{"compound": "Bi2NiCrO6", "space_group": "P21/c", "method": "r²SCAN+U", "mean Bader charge (Bi) [e]": 2.02, "mean Bader charge (Ni) [e]": 1.35, "mean Bader charge (Cr) [e]": 1.94, "mean Bader charge (O) [e]": -1.22}
{"compound": "K2AlP2S7", "space_group": "C2/m", "method": "r²SCAN+rVV10", "mean Bader charge (K) [e]": 0.85, "mean Bader charge (Al) [e]": 2.36, "mean Bader charge (P) [e]": 1.52, "mean Bader charge (S) [e]": -1.01}
{"compound": "trigonal BaZn2SnCl8", "space_group": "P-3, no. 147", "method": "r²SCAN+rVV10", "mean Bader charge (Ba) [e]": 1.70, "mean Bader charge (Zn) [e]": 1.16, "mean Bader charge (Sn) [e]": 1.37, "mean Bader charge (Cl) [e]": -0.67}
{"compound": "tetragonal Mg2Pd9Sn", "space_group": "I4mm, no. 107", "method": "r²SCAN", "mean Bader charge (Mg) [e]": 1.62, "mean Bader charge (Pd) [e]": -0.46, "mean Bader charge (Sn) [e]": 0.89}
{"compound": "orthorhombic Ca3Co2Ga7", "space_group": "Cmmm, no. 65", "method": "r²SCAN", "mean Bader charge (Ca) [e]": 1.32, "mean Bader charge (Co) [e]": -0.64, "mean Bader charge (Ga) [e]": -0.38}
{"compound": "Bi3InO7", "space_group": "C2221", "method": "r²SCAN", "mean Bader charge (Bi) [e]": 2.13, "mean Bader charge (In) [e]": 1.99, "mean Bader charge (O) [e]": -1.20}
{"compound": "AlSiP", "space_group": "P3m1", "method": "r²SCAN", "mean Bader charge (Al) [e]": 2.15, "mean Bader charge (Si) [e]": -0.03, "mean Bader charge (P) [e]": -2.12}
{"compound": "BaUNpS6", "space_group": "P-31c", "method": "r²SCAN+rVV10", "mean Bader charge (Ba) [e]": 1.58, "mean Bader charge (U) [e]": 2.20, "mean Bader charge (Np) [e]": 2.05, "mean Bader charge (S) [e]": -0.97}
{"compound": "tetragonal Rb8Au5Br", "space_group": "I-4, no. 82", "method": "r²SCAN", "mean Bader charge (Rb) [e]": 0.74, "mean Bader charge (Au) [e]": -1.01, "mean Bader charge (Br) [e]": -0.87}
{"compound": "tetragonal AgAu2O4", "space_group": "I4_1/a, no. 88", "method": "r²SCAN", "mean Bader charge (Ag) [e]": 1.05, "mean Bader charge (Au) [e]": 1.16, "mean Bader charge (O) [e]": -0.84}
{"compound": "rhombohedral SrCa2Zn2Si2", "space_group": "R-3m, no. 166", "method": "r²SCAN+rVV10", "mean Bader charge (Sr) [e]": 1.37, "mean Bader charge (Ca) [e]": 0.94, "mean Bader charge (Zn) [e]": -0.41, "mean Bader charge (Si) [e]": -1.22}
{"compound": "Cs2AgCeI6", "space_group": "Fm-3m", "method": "r²SCAN+U", "mean Bader charge (Cs) [e]": 0.88, "mean Bader charge (Ag) [e]": 0.45, "mean Bader charge (Ce) [e]": 1.83, "mean Bader charge (I) [e]": -0.67}
{"compound": "tetragonal MgHgSi2P4", "space_group": "I-4, no. 82", "method": "r²SCAN", "mean Bader charge (Mg) [e]": 1.62, "mean Bader charge (Hg) [e]": 0.21, "mean Bader charge (Si) [e]": 2.13, "mean Bader charge (P) [e]": -1.52}
{"compound": "monoclinic CsRbMgI4", "space_group": "P2_1/m, no. 11", "method": "r²SCAN+rVV10", "mean Bader charge (Cs) [e]": 0.84, "mean Bader charge (Rb) [e]": 0.84, "mean Bader charge (Mg) [e]": 1.64, "mean Bader charge (I) [e]": -0.83}
{"compound": "CoGeS", "space_group": "P21", "method": "r²SCAN", "mean Bader charge (Co) [e]": 0.23, "mean Bader charge (Ge) [e]": 0.41, "mean Bader charge (S) [e]": -0.64}
{"compound": "beta-K2Te2", "space_group": "P63/mmc", "method": "r²SCAN+rVV10", "mean Bader charge (K) [e]": 0.79, "mean Bader charge (Te) [e]": -0.79}
{"compound": "tetragonal Ba2Pt3CuGa4", "space_group": "P-4m2, no. 115", "method": "r²SCAN", "mean Bader charge (Ba) [e]": 1.29, "mean Bader charge (Pt) [e]": -1.26, "mean Bader charge (Cu) [e]": -0.24, "mean Bader charge (Ga) [e]": 0.36}
{"compound": "triclinic C17H15IO2S", "space_group": "P-1, no. 2", "method": "r²SCAN+rVV10", "mean Bader charge (C) [e]": 0.01, "mean Bader charge (H) [e]": 0.05, "mean Bader charge (O) [e]": -1.25, "mean Bader charge (S) [e]": 1.37, "mean Bader charge (I) [e]": 0.13}
{"compound": "orthorhombic Ca5NbN4F2", "space_group": "Amm2, no. 38", "method": "r²SCAN", "mean Bader charge (Ca) [e]": 1.45, "mean Bader charge (Nb) [e]": 2.24, "mean Bader charge (N) [e]": -1.83}
{"compound": "monoclinic CaRhSi4", "space_group": "C2/m, no. 12", "method": "r²SCAN", "mean Bader charge (Ca) [e]": 1.40, "mean Bader charge (Rh) [e]": -1.35, "mean Bader charge (Si) [e]": -0.01}
{"compound": "tetragonal Ca2PdZn3Ga4", "space_group": "P-4m2, no. 115", "method": "r²SCAN", "mean Bader charge (Ca) [e]": 1.41, "mean Bader charge (Pd) [e]": -0.87, "mean Bader charge (Zn) [e]": -0.30, "mean Bader charge (Ga) [e]": -0.26}
{"compound": "orthorhombic Co5Ni6Ir", "space_group": "Immm, no. 71", "method": "r²SCAN", "mean Bader charge (Co) [e]": 0.20, "mean Bader charge (Ni) [e]": -0.06, "mean Bader charge (Ir) [e]": -0.65}
{"compound": "monoclinic C10H11N3O2S", "space_group": "Cc, no. 9", "method": "r²SCAN+rVV10", "mean Bader charge (C) [e]": 0.33, "mean Bader charge (H) [e]": 0.19, "mean Bader charge (O) [e]": -1.25, "mean Bader charge (N) [e]": -0.99, "mean Bader charge (S) [e]": 0.11}
{"compound": "orthorhombic CoNiB", "space_group": "Fdd2, no. 43", "method": "r²SCAN", "mean Bader charge (Co) [e]": 0.10, "mean Bader charge (Ni) [e]": 0.14, "mean Bader charge (B) [e]": -0.24}